Calculated properties

Va_Sr (q = 0) (site 1 of 2) in Sr3NbFe2O9 in #164 (45-atom simulation cell) was studied in DFT-r2SCAN, where its density of states within about 0.4 eV of the Fermi level equals 0.096 states/eV per atom, its spin polarisation near the Fermi level equals 41.28 %, its net spin moment of the cell equals 25 μB and its largest spin moment on one atom equals 3.501 μB. Hf_Zr in Zr2PdAl3 in #166 (1 of 8 replaced) was studied in HISS, where its density of states within about 0.4 eV of the Fermi level equals 0.578 states/eV per atom. Within r²SCAN+rVV10, TiNi12Sb3 in #123 is found to have a density of states within about 0.4 eV of the Fermi level of 0.647 states/eV per atom. La2Rh2In3 in #12 was studied in rMS-RPBEl, where its density of states within about 0.4 eV of the Fermi level equals 0.626 states/eV per atom. Within DFT-r2SCAN, Va_Co (q = 0) (next to 8 Co and 4 Ir) in TaIrCo6 in #123 (32-atom simulation cell) is found to have a density of states within about 0.4 eV of the Fermi level of 0.856 states/eV per atom, a spin polarisation near the Fermi level of -50.56 %, a net spin moment of the cell of 35.05 μB and a largest spin moment on one atom of 1.883 μB. Within PBEsol+SOC, Pd2AgTe4 in Fd-3m is found to have a density of states within about 0.4 eV of the Fermi level of 0.578 states/eV per atom. Within optB88-vdW, Fe4S2TeSe in #99 is found to have a density of states within about 0.4 eV of the Fermi level of 0.745 states/eV per atom. Within DFT-HSE06, Cu_Ag (q = 0) in Ag2CuSnSe4 in #121 (32-atom simulation cell) is found to have a density of states within about 0.4 eV of the Fermi level of 0.432 states/eV per atom. Ge substituting for C in Sc2C in P-3m1 (5.56% Ge) was studied in DFT-PBEsol, where its density of states within about 0.4 eV of the Fermi level equals 0.843 states/eV per atom. Within DFT-PBEsol, Hf_Ta in TaCu3Zn2 in #123 (1 of 4 replaced) is found to have a density of states within about 0.4 eV of the Fermi level of 0.433 states/eV per atom. Nb_Hf (site 1 of 2) in Hf2ZrTaS8 in #10 (1 of 4 replaced) was studied in HSE06+D3(BJ), where its density of states within about 0.4 eV of the Fermi level equals 0.287 states/eV per atom. Within DFT-HSE06, N_i (q = 0) in TiAl7 in #10 (32-atom simulation cell) is found to have a density of states within about 0.4 eV of the Fermi level of 0.372 states/eV per atom. IrCu2Al4 in #65 was studied in DFT-PBEsol, where its density of states within about 0.4 eV of the Fermi level equals 0.227 states/eV per atom, its shear modulus (Hill average) equals 88.59 GPa, its Young's modulus (Hill average) equals 221.4 GPa and its Poisson's ratio (Hill average) equals 0.249. Within DFT-HSE06, Ag_Sn (q = 0) (4-fold site) in Ba2Ag4Sn3Ge in #115 (30-atom simulation cell) is found to have a density of states within about 0.4 eV of the Fermi level of 0.408 states/eV per atom. Within optB86b-vdW, Cu3AsSe4 in #215 is found to have a density of states within about 0.4 eV of the Fermi level of 0.476 states/eV per atom. Within r²SCAN+SOC, Va_N (q = 0) in Ca2IrCuN in #123 (30-atom simulation cell) is found to have a density of states within about 0.4 eV of the Fermi level of 0.371 states/eV per atom. Sr2Au3Zn4Al in #115 was studied in DFT-HSE06, where its density of states within about 0.4 eV of the Fermi level equals 0.386 states/eV per atom. Within DFT-PBEsol, Al_Ge in Fe2Co5Ge in #55 (1 of 4 replaced) (remark: doubtful: it relaxed to a cell whose proportions differ from the given one's by over 8%) is found to have a density of states within about 0.4 eV of the Fermi level of 1.025 states/eV per atom, a spin polarisation near the Fermi level of -15.11 %, a net spin moment of the cell of 42.95 μB and a largest spin moment on one atom of 2.535 μB. Within r²SCAN+SOC, Pt_Nb (next to 2 Au and 12 Nb) in Nb3Au2 in #139 (1 of 15 replaced) is found to have a density of states within about 0.4 eV of the Fermi level of 0.688 states/eV per atom. Within BEEF-vdW, LaPd2Rh2Hg in #44 is found to have a density of states within about 0.4 eV of the Fermi level of 1.054 states/eV per atom and an energy of mixing from LaPd4Hg and LaRh4Hg in the F-43m structure of 39.71 meV/atom. Within r²SCAN+SOC, Ta_Sc in ScRhPt2 in #123 (1 of 8 replaced) is found to have a density of states within about 0.4 eV of the Fermi level of 0.709 states/eV per atom. Br_Se in Bi3Te2Se2 in #12 (dopant: Br, 10%) was studied in MS-B86bl, where its density of states within about 0.4 eV of the Fermi level equals 0.387 states/eV per atom. Mn substituting for Si in β-ZrSi in Cmcm (1 in 12) was studied in DFT-HSE06, where its density of states within about 0.4 eV of the Fermi level equals 0.295 states/eV per atom, its spin polarisation near the Fermi level equals 4.33 %, its net spin moment of the cell equals 4.351 μB and its largest spin moment on one atom equals 4.014 μB. Y5HfN6 in #12 was studied in DFT-PBEsol, where its density of states within about 0.4 eV of the Fermi level equals 0.123 states/eV per atom, its shear modulus (Hill average) equals 140.6 GPa, its Young's modulus (Hill average) equals 337.8 GPa, its Poisson's ratio (Hill average) equals 0.201, its longitudinal speed of sound in a polycrystal equals 7.249 km/s and its transverse speed of sound in a polycrystal equals 4.435 km/s.